{"compound": "amorphous HfO2 with 6.7 OH groups/nm²", "system": "surface Hf atom (bonded to 6 O, and to O of the adsorbate; 3.2 Å below the adsorbate-free surface's top heavy atom) beside intact adsorbed tBuCOOH, 0.84 nm⁻² coverage", "method": "PBEsol ΔSCF on r²SCAN+rVV10 geometries", "remark": "its lab check passed, but had no case like this; one small patch, and a learned potential made the glass; at best metastable, as a reacted form is lower; less sure for a transition metal in a compound", "core-level Hf 4f7/2 binding-energy shift (relative to the substrate's own line) [eV]": 0.31}